{"compound": "Al3P2As", "space_group": "Imm2", "system": "(010) surface, 11.8 Å film", "method": "MACE-MPA-0 (machine-learned potential)", "specific surface energy [J/m2]": 0.86}
{"compound": "Ti3MoN2", "space_group": "Imm2", "method": "PET-MAD-S 1.6 (machine-learned potential)", "bulk modulus B [GPa]": 205}
{"compound": "TlInTe5", "space_group": "I-4", "system": "neutral point defect Vac(Te) (4-fold site), periodic cell with 28 atoms", "method": "HSEsol", "computed widest band gap in the vicinity of the Fermi level [eV]": 0.454, "computed electronic gap between occupied and empty levels [eV]": 0.000, "maximum atom-resolved spin moment [μ_B]": 0.000}
{"compound": "wurtzite AlN", "space_group": "P63mc", "method": "HSE06@PBE", "computed widest band gap in the vicinity of the Fermi level [eV]": 5.538, "computed electronic gap between occupied and empty levels [eV]": 5.538, "measured": "band gap 6.02 eV (298 K, direct)"}